DFT results

α-cristobalite SiO2(101) with 4.9 single silanols per nm², band of the Si-O stretch of OH bonded to Si (the higher in wavenumber of 2 such; one mode per cell) at the reacting site after the step O-H* + Hf(MeCp)2Me(OMe) → O-Hf(MeCp)Me(OMe)* + MeCpH, 1.6 nm² cell
functional: r²SCAN+rVV10
remark: such values missed their lab check in r2SCAN+rVV10; the product may have lower forms
harm. freq.: 963 cm⁻¹
harmonic frequency with H replaced by D: 962 cm⁻¹

hydroxylated monoclinic HfO2(-111), with 2.3 terminal OH and 2.3 bridging OH per nm², gain peak (mostly the wag of CH2 bonded to C and Si) in the infrared difference spectrum (after less before, reacting groups only, field normal to the surface, 20 cm-1 line width) of the step O-H* + Si(nPr)Cl3 → O-Si(nPr)Cl2* + HCl, 1.3 nm² cell
functional: r²SCAN+rVV10
remark: not checked against measurements; the product may have lower forms
IR band strength gained per cell, quoted for a single line with the same peak height: 1.0 km/mol